| Formula | Case | Theory | Remark | Defect-to-electrode electron transfer (Bader charge analysis) | Distance from the Al atom to its nearest bonded neighbour, O [Å] | Atoms-in-molecules (AIM) net charge on the aluminum atom [e] |
|---|---|---|---|---|---|---|
| Al_Hf in the TiN(111)–m-HfO2(001)–TiN(111) capacitor stack | N = 6.3×10¹³ cm⁻², m-HfO2 site coordinated to 6 O, 3.1 Å from the electrode's outermost plane at interface 1 | DFT-r2SCAN | one site in one model | -0.20 | 1.85 | 2.59 |